Simulation summary

Q: What does BEEF-vdW on rev-vdW-DF2 geometries give for an ordered monolayer of the phosphonic acid C6H7O3P (R-PO(OH)2 → RPO3H* + ½ H2, R = phenyl) on bare WC(0001), ending in W (3.9 molecules per nm², 2 per cell) (remark: this kind of calculation missed its lab check; such changes were mostly too negative)?
A: The work-function modification Δϕ due to the coating is -2.72 eV.

Task: estimate the r²SCAN+rVV10 on rev-vdW-DF2 geometries result for an ordered monolayer of the phosphonic acid C6H2F5O3P (R-PO(OH)2 → RPO3H* + H*, R = pentafluorophenyl, H* on a surface anion) on Al₂O₃(0001) (α phase, clean surface) (surface density 3.41 molecules per nm², 2 in each cell) (remark: this kind of calculation missed its lab check; such changes were mostly too negative; protons moved, so the layer isn't quite the equation's product; includes a rearrangement of the surface).
Answer: work function change upon coating (vacuum level shift, no band bending) 1.37 eV